Calculated properties

1. CaPtZn3, (110) film, about 10 Å thick ({112} on the underlying tetragonal axes): HSE06 density of states within about 0.2 eV of the Fermi level 0.320 states/eV per atom
2. Bi₄Ge₃O₁₂ (I4̄3d), As-on-Bi substitution, on 1 of 8 sublattice sites: r2SCAN substitution energy 0.77 eV
3. Al₈C₃N₄ (R3̄m), Li-on-Al substitution (next to 1 C and 3 N), on 1 of 24 sublattice sites: PET-OMat-S (machine-learned potential) substitution energy 2.94 eV
4. AgRh3Pt5 (Fmm2): vdW-DF-cx calculated band gap 0.00 eV